Simulation summary

single F-for-O substitution in an amorphous InGaZnO₄ model obtained by cooling at 270 K ps⁻¹, at an O site originally bonded to Ga at 1.89 Å, Zn at 2.04 Å, Zn at 2.04 Å, Zn at 2.10 Å, Fermi level at the conduction band minimum, against ½F2 and ½O2
functional: DD-PBE0
remark: a learned potential made the glass; not checked against measurements; one site in one model; may include the glass's own relaxation
formation energy (charge +1): -0.76 eV

alpha-quartz SiO2 (space group P3221), Cu on Si's site, charge 0, spin 3/2, about C2 symmetry, nucleus: Si with 4 O at 1.61 to 1.63 Å, 3.11 Å from the atom with the most spin, mean of 2 alike, the lower in isotropic coupling's size of 2 such
functional: r2SCAN on HSE06 geometries
net spin on the atom (in its Voronoi cell): 0.007 electrons